{"compound": "Ag2GaInO4", "space_group": "P-6m2, hexagonal", "method": "r2SCAN+D3(BJ)", "E_form [eV per atom]": -1.30}
{"compound": "HKSn", "space_group": "Ama2, orthorhombic", "method": "DFT (PBEsol)", "E_form [eV per atom]": -0.20}
{"compound": "Y6C2NO3", "space_group": "C2/m", "method": "BLYP", "E_form [eV per atom]": -2.27}
{"compound": "C6MoSi4Zr", "space_group": "Pmm2, orthorhombic", "method": "SCAN", "remark": "doubtful: it includes the strain energy of another functional's geometry", "E_form [eV per atom]": -0.07}
{"compound": "Ag2BeI4", "space_group": "I-42m, tetragonal", "method": "DFT (LDA)", "remark": "doubtful: it includes the strain energy of another functional's geometry", "E_form [eV per atom]": -0.59}
{"compound": "RhSn2", "space_group": "Fm-3m, cubic", "method": "SevenNet-0 (machine-learned potential)", "E_form [eV per atom]": -0.43}
{"compound": "Cd2Pb2S3Se", "space_group": "R-3m, rhombohedral", "method": "MS2", "remark": "doubtful: it includes the strain energy of another functional's geometry", "E_form [eV per atom]": -0.52}
{"compound": "CHf2N", "space_group": "Pmmn, orthorhombic", "method": "DFT (r2SCAN)", "E_form [eV per atom]": -1.59}
{"compound": "Pb3Hf2TiO9", "space_group": "P3m1", "method": "DFT (LDA)", "remark": "doubtful: it includes the strain energy of another functional's geometry", "E_form [eV per atom]": -2.85}
{"compound": "Y2AuIn", "space_group": "P4/mmm", "method": "hybrid DFT (HSE06)", "remark": "doubtful: it includes the strain energy of another functional's geometry", "E_form [eV per atom]": -0.77}
{"compound": "C2CuLa", "space_group": "Amm2, orthorhombic", "method": "hybrid DFT (HSE06)", "remark": "doubtful: it includes the strain energy of another functional's geometry", "E_form [eV per atom]": 0.01}
{"compound": "MgSe4Zn3", "space_group": "R3m, rhombohedral", "method": "hybrid DFT (HSE06)", "E_form [eV per atom]": -1.00}
{"compound": "GeO6Sn2Sr", "space_group": "Imm2, orthorhombic", "method": "MACE-MPA-0 (machine-learned potential)", "E_form [eV per atom]": -1.91}
{"compound": "GeK2MgTe4", "space_group": "I-42m, tetragonal", "method": "hybrid DFT (HSE06)", "E_form [eV per atom]": -0.82}
{"compound": "Al6Ga3HfZr2", "space_group": "Fmmm, orthorhombic", "method": "MACE-MPA-0 (machine-learned potential)", "E_form [eV per atom]": -0.46}
{"compound": "SiTaTi", "space_group": "I4/mmm, tetragonal", "method": "DFT (PBEsol)", "E_form [eV per atom]": -0.63}